We ran rev-vdW-DF2 on the reaction MoH2Cp2* → MoHCp2* + H* on Mo(110) precovered with 10.3 CO per nm² (1.75 nm² of surface per periodic cell) (remark: this method missed its lab check on clean surfaces' barriers; an adsorbate's ring lies on the surface, and has nearly left its metal; an adsorbed state may be short-lived) and found that its E_a from the adsorbed reactant is 0.81 eV.
We ran r²SCAN+rVV10 on the reaction CoCp(CO)2 → Co(C5H5)(CO)* + CO* (dissociative adsorption) on pristine Nb(110) surface (cell cross-section 1.23 nm² parallel to the surface) (remark: not checked against measurements) and found that its adsorption energy prior to reaction, negative for binding is -5.99 eV, its energy of reaction, from isolated reactants to product is -5.77 eV and its reaction energy ΔE, separated reactants → product, at the most favorable site found is -6.15 eV.
We ran r²SCAN with semicore states on an In atom (bonded to 5 O at 2.05 to 2.27 Å) in In-Ga-Zn oxide (amorphous, 10:1:1 metal atomic ratio) (defect-free, melt-quenched sample 5) (remark: such values missed their lab check, which had only other elements; a learned potential made the glass) and found that its ¹¹⁵In C_Q is -184 MHz.
When a surface Al atom (bonded to 3 O, and to Cl of the adsorbate; 0.2 Å below the adsorbate-free surface's top heavy atom) beside reacted ZrCl4 (split into Cl3Zr (on Al and O) and Cl (on Al)) on bare a-Al₂O₃ (coverage 0.90 × 10¹⁴ cm⁻²) is calculated with r²SCAN ΔSCF on r²SCAN+rVV10 geometries (remark: its lab check passed, but had no case like this; one small patch, and a learned potential made the glass; its calibration, in a metal, may not carry over; other products may be lower), the Al 2p3/2 core ionization energy (relative to the vacuum level of the surface with no adsorbate, calibrated using one experimental peak) is 80.51 eV.